Calculated properties

antipolar orthorhombic (Pbca) Hf0.5Zr0.5O2 with Ce on 6.25% of the cation sites, clamped to the polar phase's (111) plane at 0% biaxial strain, in its own lowest orientation, one quasi-random Hf15Zr15Ce2O64 cell by r²SCAN+rVV10 (remark: not checked against measurements) => shortest pseudocubic lattice parameter 5.054 angstrom, intermediate axis length of the pseudocubic unit cell 5.090 angstrom, longest pseudocubic axis 5.259 angstrom
amorphous In-Ga-Zn oxide (In:Ga:Zn = 1:4:1), O atom (bonded to 1 In, 1 Ga and 1 Zn; 2.90 Å from the defect) at an O vacancy holding one H (charge +1; as H on metal; the missing O was bonded to 3 Ga; nearest metals Ga at 1.8 Å, Ga at 2.3 Å, Ga at 2.8 Å, Ga at 3.0 Å and Ga at 3.1 Å) by HSE06 on r²SCAN geometries (remark: such values missed their lab check; a learned potential made the glass) => ¹⁷O QCC (C_Q) 5.85 MHz
rutile cell of 16 TiO2 formula units with 2 Ti replaced with Al and 1 O atom removed, lowest arrangement found, (001) film at -1% biaxial strain, space group Fmm2, the ideal rutile cell's axes a ≤ b by r²SCAN+rVV10 (remark: not checked against measurements; the rutile cell can't hold a distortion that may lower it) => a-axis lattice constant 4.523 angstrom, cell parameter along the b axis 4.523 angstrom, c-axis lattice constant 2.960 angstrom, unit-cell volume per formula unit (V/Z) 30.27 Å³, largest deviation of α, β or γ from 90° 1.1 deg
F on O's site in amorphous In-Ga oxide (In:Ga = 3:1), at an O site originally bonded to Ga at 1.84 Å, Ga at 1.88 Å, In at 2.18 Å, Fermi level at the conduction band minimum, against ½F2 and ½O2 by DD-PBE0 (remark: a learned potential made the glass; not checked against measurements; one site in one model) => defect formation energy, q = +1 -0.16 eV, defect formation energy, q = -1 0.96 eV
β-silicon nitride (P63/m), Se incorporated on the N sublattice, nitrogen site having 3 silicon neighbours, mean distance 1.73 Å, excess of spin-up over spin-down worth 0 μB at charge +1 and 1 μB at charge 0, charge +1 relaxed to a metastable form by DD-r²SCAN (remark: one charge is never the lowest (negative U)) => mass-weighted structural difference ΔQ = (Σ mi ΔR_i²)^½ between charge states +1 and 0 4.86 amu^½ Å, maximum ionic displacement between the +1 and 0 charge states 0.78 angstrom
one added water molecule (whole or as two hydroxyls) in amorphous In-Zn oxide (In:Zn = 1:1), at a site beside a void where it rests at charge 0 as two hydroxyls, with O bonded to Zn at 1.91 Å, Zn at 2.03 Å, In at 2.34 Å, and O bonded to Zn at 1.97 Å, In at 2.23 Å, Zn at 2.29 Å, Fermi level at the conduction band minimum, against water vapour by HSE06 (relaxed in HSE06) (remark: a learned potential made the glass; not checked against measurements, and a related check on crystals missed; without dispersion; one site in one model) => defect formation energy, q = 0 -0.95 eV
bare TiN(100), ordered monolayer of the thiol C4H10S (R-SH → RS* + ½ H2, R = butyl), 3.2 molecules per nm², 2 per cell by rev-vdW-DF2 => number of gauche defects in the tails 0 per cell, ⟨N_bonds⟩ (molecule–surface) 2 per molecule, average adsorbate–substrate bond length d(S–Ti) 2.63 angstrom
Zn(iPr)2 adsorbed on α-cristobalite SiO2(101) with 4.9 single silanols per nm², coverage 0.61 × 10¹⁴ cm⁻², molecular state by rev-vdW-DF2//r²SCAN+rVV10 (remark: the same calculation in r2SCAN+rVV10 missed its lab check) => adsorption energy (negative if bound) -0.58 eV
the gas-phase reaction BH2OCH(CH2N(CH3)2)(CH3) → CH3CHCHN(CH3)CH3 + BH2OH by r²SCAN-D4//PBE0-D3(BJ) (remark: not checked against measurements) => reaction enthalpy at 298 K 83.8 kJ mol⁻¹
the first transition state in the aqueous cleavage of the Si-N bond of Si(NHSiH3)2(OH)-NHSiH3 (a cluster model of silicon nitride) by HF with H3O⁺, 3 further explicit waters, etchant at 1 mol/L, its parts already together, associative path; at this point: Si-F forms and 2 H transfers by ωB97M-V/SMD//B3LYP-D4 => Wiberg bond order between the central Si and the leaving N 0.55, net atomic charge of the silicon centre from intrinsic atomic orbitals 1.79 e, q_IAO(leaving N) -0.95 e, Wiberg bond index (WBI) for the incipient Si–F bond 0.12
doubly H-occupied O vacancy in amorphous indium zinc oxide (In/Zn = 1/2) by HISS (remark: a learned potential made the glass; not checked against measurements) => std. dev. of the charge-state transition level ε(+2/0) over sites 0.22 eV, site-to-site variation (standard deviation) of the +2/0 level, after any energetically favorable hop at each charge 0.23 eV
otherwise hydrogen-terminated Ge(110) surface, reaction AsCl3(g) → AsCl2* + Cl* (dissociative adsorption) at two bonded surface atoms (bare Ge and bare Ge), 1.36 nm² slab cell by HSE06-D3(BJ)//r²SCAN+rVV10 (remark: not checked against measurements) => precursor-state adsorption energy before reaction (negative = bound) -0.70 eV, reaction energy from separated reactants to product -2.37 eV
W(CH3)5 adsorbed on Si-terminated tetragonal WSi2(112) by rev-vdW-DF2 => net charge of the adsorbed species by Bader analysis -1.05 e, work function change upon adsorption at one adsorbate per 1.24 nm² -0.29 eV, maximum harmonic vibrational wavenumber of the adsorbate 3026 cm^-1
Br-covered RuAl(110) at a coverage of 1.0 Br atoms/nm², starting from the clean surface, lateral cell area of 1.00 nm² by RPBE//r²SCAN+rVV10 (remark: r2SCAN+rVV10 missed its lab check on level shifts; r2SCAN+rVV10's magnetism here may be an artefact) => Φ 4.65 eV, work function shift with respect to the unmodified surface 0.07 eV
freestanding anatase-phase (I41/amd) TiO2 nanosheet with (100) faces and 8 cation layers, +2% in-plane biaxial strain, unpassivated by r²SCAN+rVV10 (remark: not checked against measurements; these methods wrongly put other TiO2 phases below rutile) => energy relative to the bulk rutile (P42/mnm) phase without strain 312.5 meV per cation, energy of the equally strained crystal that it was cut from relative to the bulk rutile (P42/mnm) phase without strain 20.5 meV per cation
dissociation of TiCl2(NH2) into TiCl(NH2) and Cl in the gas phase by PBE0-D3(BJ)//ωB97X-D3(BJ) (remark: not checked against measurements) => BDE(0 K) 4.80 eV
bare monoclinic ZrO2(-111), ligand transfer O* + NbCl5 → O-NbCl4* + Cl*, which hands Cl to a top Zr atom (originally bonded to 6 O), 1.33 nm² cell by HSE06-D3(BJ)//r²SCAN+rVV10 (remark: not checked against measurements; a higher saddle may lie on the way) => E(TS) − E(adsorbed state) 0.33 eV, transition-state energy relative to the separated reactants -3.38 eV, activation barrier in the reverse direction 0.74 eV
amorphous 2:3:1 indium-gallium-zinc oxide, Ga atom (bonded to 4 O at 1.77 to 1.88 Å), melt-quench model no. 1, without defects by LAK on r²SCAN geometries (remark: such values missed their lab check; a learned potential made the glass) => ⁷¹Ga QCC (C_Q) -13.8 MHz
hafnium silicate (HfSiO4) (I41/amd), Sn incorporated on the Hf sublattice, charge state -2 by r2SCAN (remark: such values missed their lab check; the frozen core may make Si's shifts 10 to 20% too large) => initial-state contribution to the Si 2p XPS binding-energy shift from the pristine crystal, averaged over 2 atoms 3.0 Å from the defect centre -0.85 eV, Si 2p EB(defective) − EB(pristine) in the initial-state picture for an atom 3.7 Å from the defect centre -0.78 eV
amorphous 3:2:1 indium-gallium-zinc oxide, O atom (of a hydroxyl; neighbours In at 2.09 Å (which has 5 O), In at 2.19 Å (6 O); H at 0.985 Å; 0.98 Å from the defect) at interstitial H (charge +1; as a hydroxyl; nearest metals In at 2.5 Å, In at 2.7 Å, In at 2.7 Å, In at 2.9 Å and Ga at 2.9 Å) by LAK ΔSCF on r²SCAN geometries (remark: a learned potential made the glass; without the cell's charged background, about 0.2 eV higher per unit of positive charge) => O 1s chemical shift in binding energy, referenced to the average of all O sites in the defect-free film 1.44 eV
amorphous In-Ga-Zn oxide (In:Ga:Zn = 1:3:6), Zn atom (neighbours O at 1.85, 1.88 and 1.91 Å; nearest metal Zn at 3.04 Å; 2.62 Å from the defect) at an O vacancy (charge +2; the missing O was bonded to 1 Ga and 3 Zn; nearest metals Ga at 2.1 Å, Zn at 2.4 Å, Zn at 2.4 Å, Zn at 2.6 Å and Zn at 2.9 Å) by HSE06 ΔSCF on r²SCAN geometries (remark: not checked against measurements; a learned potential made the glass; includes a lasting rearrangement of the glass; without the cell's charged background, about 0.2 eV higher per unit of positive charge) => Zn 2p chemical shift in binding energy, referenced to the average of all Zn sites in the defect-free film 0.49 eV
the gas-phase dissociation MoF(NH2)⁻ → MoF + NH2⁻ by ωB97M-V//ωB97X-D3(BJ) (remark: not checked against measurements; a ground state's spin is unsure) => energy change on dissociation at 0 K 3.63 eV
antipolar orthorhombic (Pbca) Hf0.5Zr0.5O2 with Si on 12.5% of the cation sites, stress-free, one quasi-random Hf14Zr14Si4O64 cell by r2SCAN (remark: not checked against measurements) => computed bandgap (counting any defect levels) 4.07 eV
wurtzite GaN (P63mc), Be on Ga's site, in its lowest form at each charge by HSE06 (remark: not checked against measurements) => V_rel (q = 0) -3.4 Å³, biaxial strain coefficient of the formation energy, (001) plane, tensile strain positive, charge state q = 0 108 meV/%, strain derivative of the defect formation energy under uniaxial tension along [100], charge state 0 37 meV/%